crystal  symmetry  functional  magnetic moment per atom [μ_B/atom]
Ba2UMoO6  Fm-3m  r2SCAN+U  0.00